Computed values

Crystal & Symmetry & System & Method & Result \\
\hline
Al$_{2}$Be$_{3}$Si$_{3}$As$_{8}$ & P$\bar{4}$, no. 81 & spin polarisation off & HSE06 & volume 19.9 Å³/atom \\
platinum titanium nitride (Pt$_{2}$Ti$_{9}$N$_{8}$) & I4/mmm, no. 139 & (001) surface & r2SCAN & E$_{ads}$(F) from r2SCAN -1.77 eV \\